Simulation summary

At the vdW-DF-cx level, AgCo2 (space group P-3m1) shows a mean density of states in a window of roughly ±0.2 eV centred on E_F of 0.697 states/eV per atom, an average v_F of 4.086 10⁵ m/s, a spin polarisation near the Fermi level of -53.88 % and a largest atomic spin magnetic moment of 1.655 μ_B.
At the PBE level, Nb3V3Mn2 (space group R3m) shows a mass density of 7.802 g/cm3, a mean nearest-neighbour (NN) spacing of 2.603 Å, a unit-cell edge length a of 4.331 Å, a lattice parameter c of 21.28 Å and a mean Mn-site bond distance (CN = 14) of 2.831 Å.
According to r²SCAN, ThCd2 (space group P6/mmm) has an atomic volume of 25.5 Å^3/atom.
According to PET-MAD-S 1.6 (machine-learned potential), Cu6TaNbTe8 (space group P-42m) (under biaxial strain of -1.6% in the (110) plane) has a strain energy of 2.727 meV per atom and a direction-averaged in-plane stress σ_ip (positive for tension) of -1.077 GPa.
At the RPBE level, ScAlO3 (space group R3c) shows a harmonic average of the effective mass of holes over crystal directions of 1.143 m₀.
According to vdW-DF-C09, SeMoS6 (space group P4/mmm) (at 4 GPa) (remark: doubtful) has a mean density of states in a window of roughly ±0.2 eV centred on E_F of 0.644 states/eV per atom.
According to MACE-MPA-0 (machine-learned potential), Ti3Co3Ge2Si (space group P-62m) (-1% biaxial strain in the (0001) plane) has an atomic volume of 13.4 Å^3/atom.
According to PBEsol, Nb6PtAl (space group Pm-3) has a mean density of states in a window of roughly ±0.2 eV centred on E_F of 1.388 states/eV per atom.